| formula | case | theory | remark | energy of molecular adsorption, with negative values meaning bound [eV] |
|---|---|---|---|---|
| amorphous SiO2 with 4.1 OH per nm², carrying the product of O-H* + Ru(acac)2(CO)2 → O-Ru(acac)(CO)2* + Hacac | H2 adsorbed, 1.45 nm² cell | ωB97M-V//r2SCAN+rVV10 | not checked against measurements; one patch of a glass that a learned potential made; the precursor's own reaction is doubtful; the slab has a lower form | -0.80 |
| clean (0001) surface of ruthenium | bis(2,4-dimethylpentadienyl)ruthenium adsorbed on a full inhibitor layer of (dimethylamino)trimethylsilane (bound by SiMe3(NMe2) → SiC5H14N* + ½ H2; 1.9 per nm²), slab cell with a surface area of 1.57 nm² | rev-vdW-DF2//r2SCAN+rVV10 | not checked against measurements | -0.60 |
| a-Al2O3 (7.2 OH/nm²) | (cyclopentadienyl)indium adsorbed on a full inhibitor layer of (dimethylamino)trimethylsilane (bound by SiMe3(NMe2) + H* → SiC3H9* + C2H7N; 2.7 per nm²), less one molecule per cell,, slab cell with a surface area of 1.11 nm² | HSE06-D3(BJ)//r2SCAN+rVV10 | not checked against measurements; one patch of a glass that a learned potential made; the slab has a lower form | -0.99 |
| a-HfO2 (6.7 OH/nm²) | HfCl4 adsorbed on a full inhibitor layer of 1,2,4-triazole (bound by triazole + OH* → C2H2N3* + H2O; 4.2 per nm²), slab cell with a surface area of 1.19 nm² | optB88-vdW//r2SCAN+rVV10 | not checked against measurements; one patch of a glass that a learned potential made | -1.45 |
| amorphous Si3N4 film surface with NH2 and NH site densities of 4.3 and 4.3 nm⁻², respectively | tricarbonyl(trimethylenemethane)ruthenium adsorbed on a full inhibitor layer of pinacolborane (bound by HBpin + H* → BC6H12O2* + H2; 1.7 per nm²), slab cell with a surface area of 1.16 nm² | HSE06-D3(BJ)//r2SCAN+rVV10 | not checked against measurements; one patch of a glass that a learned potential made; the slab has a lower form | -0.57 |
| bare W(110) | tetrakis(dimethylamido)hafnium adsorbed on a full inhibitor layer of 1-octanethiol (bound by OctSH → C8H17S* + ½ H2; 6.1 per nm²), 1.48 nm² cell | r2SCAN+rVV10 | not checked against measurements | -0.51 |
| a-InGaZnO4 (6.9 OH/nm²) | MoOCl4 adsorbed, slab cell with a surface area of 1.16 nm² | ωB97M-V//r2SCAN+rVV10 | not checked against measurements; includes a rearrangement of the surface; one patch of a glass that a learned potential made; the adsorbed molecule has a nearly broken bond; the slab has a lower form | -2.69 |
| clean (111) surface of copper | SiH3(NSi2H6) adsorbed on a full inhibitor layer of aniline (bound by aniline → C6H6N* + ½ H2; 5.4 per nm²), slab cell with a surface area of 1.48 nm² | rev-vdW-DF2//r2SCAN+rVV10 | not checked against measurements | -0.34 |